First-principles data

| Compound | Symmetry | System | Method | Remark | Result |
|---|---|---|---|---|---|
| decomposition of adsorbed SiH2I2 to adsorbed SiH2I and adsorbed I on silicon-terminated NbSi2(10-12) with 13.7 preadsorbed silicon atoms per square nanometer | - | 1.53 nm² cell | RPBE//rev-vdW-DF2 | the layer has a lower arrangement that the search missed | energy of the transition state relative to the gas-phase reactant 0.72 eV |
| bare iridium (111) substrate | - | band of the rock of CH3 bonded to N (the 3rd highest in wavenumber of 3 such; 5 modes per cell) at the reacting site after the step Ti(NMe2)4 → Ti(NMe2)3* + NMe2*, 1.0 nm² cell | GGA-PBEsol | such values missed their lab check in r2SCAN+rVV10; the product may have lower forms | harmonic wavenumber (intensity-weighted mean) 1030 cm-1 |
| bare Rh(111) | - | surface Rh atom (bonded to 9 Rh, and to Cl of the adsorbate; level with the adsorbate-free surface's top heavy atom; one of 4 alike) beside intact adsorbed WCl5, coverage 1.01 per nm² | r2SCAN on r2SCAN+rVV10 geometries | includes a rearrangement of the slab; may be in another magnetic state; at best metastable, as a reacted form is lower | Bader charge of Rh (ground state) 0.04 e; Bader charge of Rh (with the core hole, counting its charge) -0.07 e; range of the initial-state Rh 3d5/2 shifts over the like atoms (highest less lowest) 0.06 eV |
| interstitial F atom beneath the ZrSi2(021) surface with Si termination | - | axes c < a < b, the most weakly bound atom of an adsorbed layer of 9.8 F atoms/nm² (6 per cell), with the others left on the surface, most stable site 2.58 to 5.16 Å deep | BEEF-vdW on rescaled rev-vdW-DF2 geometries | the same calculation in rev-vdW-DF2 missed its lab check on pure metals | energy relative to F on the surface 2.95 eV |
| HfC | Fm-3m | Li on Hf's site | r²SCAN | - | Bader charge of Li 0.88 e; magnetic moment of Li 0 μB; relaxation volume -0.4 Å³; shortest Li-C distance 2.40 Å |
| a-HfO2/1L-MoS2 heterostructure | - | O atom (bonded to 5 Hf at 2.13 to 2.79 Å; 2.3 Å from the defect's centre; 6.1 Å into the amorphous HfO2 from the other interface) at an O vacancy (charge +2; 6.1 Å into the amorphous HfO2 from the interface) in a stack | HSE06 ΔSCF on HSE06+D3(BJ) geometries | atoms' shifts narrowly missed their lab check; one small model of the interface; includes a wider rearrangement of the stack | core-level O 1s binding-energy shift (relative to the mean line inside the amorphous HfO2 without the defect) 0.49 eV |
| InP | - | point defect Ag_In, net spin 1 μB at charge -1 and 0 μB at charge -2 | HISS | from an extrapolated curve; such barriers missed their lab check, and real ones can be far lower | classical capture barrier from the configuration-coordinate curves (hole capture at charge -2) 0.70 eV |
| SiMe3(NMe2) adsorbed on bare anatase TiO2(001) | - | coverage 0.78 per nm², intact | rev-vdW-DF2//r2SCAN+rVV10 | not checked against measurements; the clean slab may have lower forms; the real surface's reconstruction is left out | adsorption energy (negative if bound) -1.77 eV |
| SiH2I2 adsorbed on Si0.5Ge0.5(100), with OH on each dimer's Si and H on its Ge, on alternate sides of the row | - | coverage 0.82 per nm², intact | r2SCAN+rVV10 | not checked against measurements; one random arrangement of the alloy; at best metastable, as a reacted form is lower in r2SCAN+rVV10 | adsorption energy (negative if bound) -0.55 eV |
| FE Hf0.5Zr0.5O2(111) (Pca2_1) between (111)-oriented rhodium plates with no voltage across them | - | 6 cation planes thick, ordered alloy, fcc Rh strained to fit the film, abrupt single-domain model, polarization counted from cubic fluorite, with 1/2 N added for each outermost cation at its top interface, at the bottom electrode | TASK on r2SCAN+rVV10 geometries | the same calculation in r2SCAN+rVV10 missed its lab check; includes any change in the interface's bonding | change in the electron barrier on polarization switching (pointing away from the electrode minus toward it) -0.06 eV |
| (100) LiF | - | ligand transfer F* + AlH(CH3)2 → H* + AlF(CH3)2, which hands H to a top Li atom (originally bonded to 5 F), 1.18 nm² cell | HSE06-D3(BJ)//r2SCAN+rVV10 | r2SCAN+rVV10 missed its lab check on barriers; no saddle was found; the ligand ends on another atom | activation barrier (from the adsorbed state) 2.18 eV |
| In-Ga-Zn oxide (amorphous, 1:1:2 metal atomic ratio) | - | Zn atom (bonded to 4 O; to 3 O without the defect; 3.40 Å from the defect) at an O vacancy with one H 2.4 Å away (charge -1; as H on metal; the missing O was bonded to 1 In, 1 Ga and 2 Zn; the metals nearest to the vacant site are Zn at 1.5 Å, Zn at 1.6 Å, In at 2.0 Å, Ga at 3.0 Å and Ga at 3.6 Å) | LAK on r2SCAN geometries | such values missed their lab check; a learned potential made the glass; it may ionize in a larger cell; metals trap two of the electrons, and in HSE06 such forms are almost never as stable as charge +1; includes a lasting rearrangement of the glass | quadrupole coupling C_Q of ⁶⁷Zn -24.0 MHz |
| amorphous La2O3 film on amorphous HfO2 | - | O atom (bonded to 3 La at 2.26 to 2.37 Å; 3.8 Å from the defect's centre; 6.2 Å into the amorphous La2O3 from the interface) at an O vacancy (charge +1; spin moment 1 μB; 3.5 Å into the amorphous La2O3 from the interface) in a stack | PBEsol ΔSCF on HSE06 geometries | atoms' shifts narrowly missed their lab check; one small model of the interface; the mean of any spin-split line | core-level O 1s binding-energy shift (relative to the mean line inside the amorphous La2O3 without the defect) -0.18 eV |
| amorphous In-Ga oxide (In:Ga = 1:2) | - | H atom (neighbours In at 1.79 Å (which has 4 O), In at 2.27 Å (5 O); nearest O at 2.29 and 2.72 Å) at an O vacancy holding one H (charge 0; as H on metal; the missing O was bonded to 4 In; nearest metals In at 2.0 Å, In at 2.3 Å, In at 2.4 Å, Ga at 3.4 Å and Ga at 3.6 Å) | LAK on r2SCAN geometries | a learned potential made the glass; it may ionize in a larger cell; this form is never the stable one in HSE06 | net s spin on the atom (in its PAW sphere) 0.006 electrons |
| amorphous Si2N2O with surface concentrations [NH2] = 1.7 nm⁻², [OH] = 3.4 nm⁻² and [NH] = 3.4 nm⁻² | - | etch step (*N)(*O)2SiF + H2O(g) → (*N)(*O)SiF(OH) + *OH (H2O breaking the Si-O back bond), at the Si that starts bonded to F at 1.59, O at 1.62, O at 1.62 and N at 1.70 Å, whose 1.62 Å bond breaks, 1.18 nm² cell | RPBE//r2SCAN+rVV10 | not checked against measurements; its edge-sharing tetrahedra may be unusually reactive; one patch of a glass that a learned potential made; one site of one small amorphous model; the surface is metastable, as it has a lower form | reaction energy (from the separated reactants to the product) 0.30 eV |
| 4H-SiC | P63mc | pair made of a Si-on-C antisite and a vanadium-on-Si substitution, 4H polytype, charge -1, spin 1, on the quasi-cubic site of C and the quasi-cubic site of Si, about C3v symmetry, nucleus: C with 4 Si at 1.87 to 1.89 Å, 3.99 Å from the atom with the most spin, mean of 6 alike | r2SCAN on HSE06 geometries | in a test radical the isotropic part was over 25% off the all-electron value | isotropic ¹³C hyperfine coupling a 5.56 MHz; axial ¹³C hyperfine coupling b (A∥ = a + 2b) 0.53 MHz |
| 2×2 adatom structure of clean Si(111) | - | reaction PCl3(g) → PCl2* + Cl* (dissociative adsorption; PCl2 goes to the Si adatom and Cl to the Si rest atom) at an adatom and the nearest rest atom (bare Si and bare Si), 1.54 nm² cell | transition-state theory on RPBE//r2SCAN+rVV10 | r2SCAN+rVV10 missed its lab check on barriers | log10 of the rate of crossing the barrier in s⁻¹ (from the gas at 1 Torr, per free site, 400 °C) -1.8; log10 of the rate of crossing the barrier in s⁻¹ (from the gas at 1 Torr, per free site, 600 °C) -1.1; log10 of the rate of crossing the barrier in s⁻¹ (from the gas at 1 Torr, per free site, 800 °C) -0.6; log10 of the rate of crossing the barrier in s⁻¹ (from the gas at 1 Torr, per free site, 1000 °C) -0.2 |
| In-Ga-Zn oxide (amorphous, 2:1:3 metal atomic ratio) | - | O atom (bonded to 1 In, 1 Ga and 1 Zn at 1.84 to 2.08 Å), defect-free, quenched sample 5 | LAK on r2SCAN geometries | such values missed their lab check; a learned potential made the glass | quadrupole coupling C_Q of ¹⁷O 4.49 MHz |
| freestanding rutile-type TiO2 (P42/mnm) nanosheet with (110) faces and a thickness of 6 cation layers | - | 2×1 cell, bare, doped with 2 Nd for Ti and 1 O vacancy per 38 Å² cell, dopants in the middle layers | one-shot HSE06 on r2SCAN+rVV10 orbitals and geometries | not checked against measurements; the k-mesh can miss a band edge; 4f levels left out | ionisation energy (face with the higher vacuum level) 8.57 eV; ionisation energy (face with the lower vacuum level) 8.12 eV |
| interstitial O in amorphous Ga-Zn oxide (Ga:Zn = 1:5) | - | mean over sites | HSE06 + transition-state theory with r2SCAN prefactors | a learned potential made the glass; not checked against measurements; it may sooner change its charge at most sites; a lower hop is often missed | log10 of the lowest-barrier hop's rate per second (charge 0, the O-O bond passes to another pair of O, at 100 °C) -6.8; log10 of the lowest-barrier hop's rate per second (charge 0, the O-O bond passes to another pair of O, at 250 °C) -1.1; log10 of the lowest-barrier hop's rate per second (charge 0, the O-O bond passes to another pair of O, at 400 °C) 2.1 |
| perovskite-type CaTiO3 containing 4 K on Ca sites and 4 Nb on Ti sites per 8 formula units | - | one quasi-random cell, stress-free | HSE06 on r2SCAN+rVV10 geometries | not checked against measurements; the perovskite cell's tilts and polarity may come from its cation order | energy relative to 0.5 perovskite CaTiO3 + 0.5 perovskite KNbO3 172.9 meV per formula unit |
| C_i point defect near the interface of a-HfO2 on a-In3GaZn2O8 | - | 0.9 Å into the amorphous In3GaZn2O8 from interface 2, bonded to 3 O at charge +4, bonded to 1 In + 2 O at charge +2, Fermi level at the VBM of amorphous In3GaZn2O8, against graphite | r²SCAN | one site in one model; not converged with the cell's size; not checked against measurements | formation energy (charge +2) -0.32 eV |
| Ni(CO)3 adsorbed on the (100) facet of NiAl with Al as the terminating layer | - | - | RPBE//rev-vdW-DF2 | the same calculation in rev-vdW-DF2 missed its lab check; some starts fell apart, so it may be short-lived | formation energy (against Ni(s), CH4(g), H2O(g) and H2(g)) 4.96 eV |
| Si2H6 adsorbed on the Ru/Si-terminated (110) facet of RuSi with CsCl-type structure at an Si precoverage of 14.4 per nm² | - | 0.97 nm² cell | optB88-vdW//rev-vdW-DF2 | the same calculation in rev-vdW-DF2 missed its lab check on clean surfaces; an adsorbate has partly split; it may split as it lands; it binds differently on the clean surface | change in adsorption energy from the clean surface (positive if weaker) 2.08 eV |